DFT results

compound & space group & functional & remark & harmonic mean of the directional hole effective masses [m_e] \\
\hline
FrBrCl & C2/m & PBEsol & doubtful & 1.312 \\